Simulation summary

compound	symmetry	case	theory	result
InSb (indium monoantimonide)	Cmcm, orthorhombic	+0.5% biaxial strain in the (010) plane	r2SCAN	maximum first-shell bond length around antimony 4.086 angstrom; relative change in the (010) interplanar spacing -0.274 %
InAlB8P6Sb4	Pm, monoclinic	-1% uniaxial strain along [010]	HSE06	maximum first-shell bond length around antimony 2.253 angstrom; average strain perpendicular to the loading direction 0.168 %